{"compound": "SiO2(101) (α-cristobalite, 4.9 single silanols/nm²)", "system": "band of the O-H stretch of OH bonded to Si and Sn (one mode per cell) at the reacting site before the step Sn-O-H* + HfCl4 → Sn-O-HfCl3* + HCl (earlier: SnCl4 binds at O-H and loses Cl as HCl, then H2O replaces the grafted group's Cl with OH, releasing HCl (three times)), supercell cross-section 1.6 nm²", "method": "r²SCAN+rVV10", "remark": "such values missed their lab check in r2SCAN+rVV10", "harmonic normal-mode frequency [cm^-1]": 3704, "anharmonicity-corrected wavenumber (Morse model) [cm^-1]": 3515, "harmonic wavenumber after deuteration (H → D) [cm^-1]": 2696}